First-principles data

HSE06 hybrid DFT run on titanium platinum aluminum antimonide Ti₂Pt₂AlSb [I4̄2d] finished: formation energy = -1.07 eV/atom